Crystal & System & Functional & Defect formation energy [eV] \\
\hline
CsCl-type RhAl & point defect $\mathrm{V_{Al}}$[0], Al-rich & r²SCAN & 2.15 \\